formula, symmetry, system, method, remark, result
LuScS2Br2, No. 25, "2D sheet, 2L", rVV10, doubtful, ionisation energy 6.82 eV
HfCuSi2 (100) surface, No. 129, 3.7-Å-thick slab, HSE06, -, workfunction 3.98 eV
V2WFe4Ga, No. 47, -, vdW-DF-cx, doubtful, density of states N(E) averaged over approximately E_F ± 0.4 eV 1.063 states/eV per atom; spin polarization near the Fermi level 36.35 %; highest spin magnetic moment among all atomic sites 1.657 μ_B
La2Y2Lu2O9, No. 164, "substitutional Zr on the Y site (Zr_Y), substitution level 1/6", r2SCAN+D3(BJ)-ATM, -, substitution energy 1.81 eV
Sr2Ca6Ir (111) surface, No. 225, 13.0-Å-thick slab, r2SCAN+SOC, -, computed energy gap 0.00 eV
SrTlO2Br, No. 11, -, TASK, -, CBM effective mass 0.87 m0
Hg7STe6, No. 119, "substitutional Cu on the Hg site (Cu_Hg) (site 4 of 4), substitution level 1/14", LDA, -, substitution energy 0.38 eV
Sc2Cu2In, No. 127, -, r2SCAN+D3(BJ)+SOC, -, density of states N(E) averaged over approximately E_F ± 0.2 eV 0.687 states/eV per atom